* oxygen interstitial close to the SiO2/Si3N4 interface, 2.9 Å into the amorphous Si3N4 from interface 1, bonded to 2 Si at charge +1, bonded to 2 Si at charge -2: HISS (remark: one site in one model; a metastable level in HSE06; includes a wider rearrangement of the stack; not converged with the cell's size; the same calculation in HSE06 missed its lab check) transition level above valence band of amorphous Si3N4 (0/-1) 3.78 eV, transition level above valence band of amorphous Si3N4 (-1/-2) 3.37 eV